DFT results

MgSc2Cd [Fm-3m], on the lattice of MgSc2In | r2SCAN | mean nearest-neighbor separation: 3.073 Å | mean distance between the cadmium site and the 8 closest atoms: 3.073 Å
YScCuAg [F-43m], fixed YScAuAg cell | r2SCAN | mean nearest-neighbor separation: 3.036 Å | mean distance between the copper site and the 8 closest atoms: 3.036 Å
TiBiS2 [P-6m2], fixed TiBiSe2 cell | r2SCAN | mean nearest-neighbor separation: 2.652 Å | mean distance between the sulfur site and the 3 closest atoms: 2.525 Å
ordered TaSi1.5Ge0.5C2 [I-4m2], -4.5% equibiaxial strain in (110), other strain components zero | r2SCAN | mean nearest-neighbor separation: 1.934 Å | d_min(Ta–first shell): 2.039 Å | maximum first-shell bond length around tantalum: 2.046 Å
Bi3O4Cl [P4/mmm], fixed Bi3O4Br cell | r2SCAN | mean nearest-neighbor separation: 2.433 Å | mean distance between the chlorine site and the 20 closest atoms: 3.682 Å
K2NiF4-type Rb2MgF4 [I4/mmm], +3% [100] uniaxial strain, lateral dimensions fixed | HSE06 | mean nearest-neighbor separation: 2.269 Å | d_min(Mg–first shell): 1.988 Å | maximum first-shell bond length around magnesium: 2.103 Å
Sr2HgO3 [R-3m], on the lattice of Ba2HgO3 | HSE06 | mean nearest-neighbor separation: 2.357 Å | mean distance between the strontium site and the 6 closest atoms: 2.727 Å
WTiS2Se2 [P-6m2], fixed WNbS2Se2 cell | r2SCAN+D3(BJ) | mean nearest-neighbor separation: 2.477 Å | mean distance between the titanium site and the 6 closest atoms: 2.517 Å
RbZnP [P-6m2], fixed KZnP cell | r2SCAN | mean nearest-neighbor separation: 2.714 Å | mean distance between the rubidium site and the 12 closest atoms: 3.467 Å
MnO [P6_3mc], fixed CdO cell | r2SCAN | mean nearest-neighbor separation: 2.189 Å | mean distance between the manganese site and the 4 closest atoms: 2.196 Å
Mn2CoAl [F-43m], +3% equibiaxial strain in (110), other strain components zero | r2SCAN (remark: doubtful: the run may have ended in a false, metastable or unconverged electronic or spin state) | mean nearest-neighbor separation: 2.576 Å | d_min(Mn–first shell): 2.569 Å | maximum first-shell bond length around manganese: 2.649 Å
BaCaGe2O6 [Fm-3m], on the lattice of BaSrGe2O6 | r2SCAN | mean nearest-neighbor separation: 2.091 Å | mean distance between the calcium site and the 12 closest atoms: 2.731 Å
ZrAuZn4 [P6/mmm], +1.6% equibiaxial strain in (11-20), other strain components zero | r2SCAN | mean nearest-neighbor separation: 2.635 Å | d_min(Zr–first shell): 2.933 Å | maximum first-shell bond length around zirconium: 3.048 Å
K2SBr6 [Fm-3m], fixed K2SCl6 cell | HSE06 | mean nearest-neighbor separation: 2.668 Å | d_avg (Br site to first-shell neighbours): 2.435 Å
YSAt [P2_1/m], fixed BiSAt cell | r2SCAN | mean nearest-neighbor separation: 2.857 Å | mean distance between the yttrium site and the 3 closest atoms: 2.644 Å
WAsO4 [Amm2] | r2SCAN (remark: doubtful: two programs disagree under PBEsol) | mean nearest-neighbor separation: 1.809 Å | lattice parameter a: 6.497 Å
BaCuSn [P-6m2], on the lattice of BaAuSn | r2SCAN | mean nearest-neighbor separation: 3.070 Å | mean distance between the copper site and the 3 closest atoms: 2.787 Å
Sr3BeN2O [P4/mmm], fixed Ca3BeN2O cell | r2SCAN | mean nearest-neighbor separation: 2.017 Å | d_avg (Sr site to first-shell neighbours): 2.487 Å
Pd4S [P-421c], +3.6% uniaxial strain along [100], other dimensions held | r2SCAN | mean nearest-neighbor separation: 2.365 Å | d_min(S–first shell): 2.349 Å | maximum first-shell bond length around sulfur: 2.546 Å
Ta2Cu [I4/mmm], fixed Ta2Pt cell | r2SCAN | mean nearest-neighbor separation: 2.826 Å | mean distance between the copper site and the 12 closest atoms: 2.829 Å
RbBaHgSb [F-43m], fixed KBaHgSb cell | r2SCAN | mean nearest-neighbor separation: 3.602 Å | mean distance between the rubidium site and the 8 closest atoms: 3.602 Å
LuNi [Pm-3m], fixed ScNi cell | r2SCAN | mean nearest-neighbor separation: 2.725 Å | mean distance between the lutetium site and the 8 closest atoms: 2.725 Å
B2NP [I-42d], -3.6% biaxial strain in the (001) plane, other dimensions held | r2SCAN | mean nearest-neighbor separation: 1.673 Å | d_min(N–first shell): 1.604 Å | maximum first-shell bond length around nitrogen: 1.604 Å
tetragonal BaPbO3 [I4/mcm], +2% biaxial strain in the (100) plane, other dimensions held | r2SCAN | mean nearest-neighbor separation: 2.312 Å | d_min(Ba–first shell): 2.814 Å | maximum first-shell bond length around barium: 3.069 Å
CuBrCl [P21/m], on the lattice of AgBrCl | rVV10 | mean nearest-neighbor separation: 2.430 Å | mean distance between the copper site and the 4 closest atoms: 2.450 Å
ordered In2SnTe0.5S0.5 [I-4], fixed Ga4Sn2TeS cell | r2SCAN | mean nearest-neighbor separation: 2.546 Å | mean distance between the indium site and the 4 closest atoms: 2.614 Å
CsYIn2Br6 [R3], fixed CsLaIn2Br6 cell | HSE06 | mean nearest-neighbor separation: 2.988 Å | mean distance between the yttrium site and the 6 closest atoms: 2.821 Å
LuZrTi2P2 [I4mm], +1.5% equibiaxial strain in (001), other strain components zero | r2SCAN | mean nearest-neighbor separation: 2.693 Å | d_min(Ti–first shell): 2.636 Å | maximum first-shell bond length around titanium: 2.688 Å
ordered In0.4Al0.6As0.8Sb0.2 [R3m], fixed In2Al3P4Sb cell | r2SCAN | mean nearest-neighbor separation: 2.467 Å | mean distance between the arsenic site and the 4 closest atoms: 2.496 Å
LaIrPt [Imma], fixed LaIrNi cell | r2SCAN | mean nearest-neighbor separation: 2.773 Å | mean distance between the platinum site and the 6 closest atoms: 2.629 Å
VNb [Cmmm], fixed TaNb cell | PBEsol | mean nearest-neighbor separation: 2.835 Å | mean distance between the vanadium site and the 8 closest atoms: 2.839 Å
CaScLi2Ga2 [P-3m1], fixed CaScCu2Ga2 cell | r2SCAN | mean nearest-neighbor separation: 2.662 Å | mean distance between the lithium site and the 7 closest atoms: 2.692 Å